Q: What does HSE06 hybrid DFT give for AcLaTl2Te3Se (Pm)?
A: The calculated band gap is 1.80 eV.

Q: What does r2SCAN meta-GGA give for Co2PdPt (P-1)?
A: The calculated band gap is 0.00 eV.

Q: What does r2SCAN meta-GGA give for the point defect Pd_Co (site 4 of 4) in ordered CoGe0.625Si0.375 (R3) (1-in-16 replacement)?
A: The substitution energy E_sub is 0.17 eV.

Task: estimate the r2SCAN meta-GGA result for the neutral point defect H_i in Cs2PdH4 (P4_2/mnm) (28-atom supercell, elemental reference states).
Answer: formation enthalpy 0.81 eV